Simulation summary

C2/m MgV2O6(201) covered by P6_3mc CdBr2(0001) [4H polytype] was studied in r²SCAN+rVV10, where its W_sep equals 0.179 J m⁻², its shortest interfacial contact distance equals 3.01 angstrom and its dipole potential step across the interface equals -0.0886 eV. Within r²SCAN+rVV10, Pm-3m RuAl(100) on F-43m ScPdSb(100) (remark: this method failed a lab check: work of separation) is found to have a W_sep of 3.31 J m⁻². Within r²SCAN+rVV10, P-3m1 Rb2PtC2(10-10) covered by I4_1/a SrMoO4(001) is found to have a W_sep of 0.252 J m⁻², a shortest interfacial contact distance of 3.01 angstrom and a dipole potential step across the interface of 1.25 eV. Within r²SCAN+rVV10, wurtzite-type BeO(10−10) with an AgMg(110) overlayer (remark: this method failed a lab check: a work of adhesion's change between two substrates) is found to have a W_sep of 0.960 J m⁻², a work of adhesion (limited to the metal's work of cohesion) of 0.963 J m⁻² and a Young contact angle θY of 96.7 deg.